Simulation summary

DFT-r2SCAN run on fcc Rh(100) with one adsorbed C atom per cell, 116 Å² surface cell finished: mean Rh-C bond length between added atoms and substrate = 2.01 Å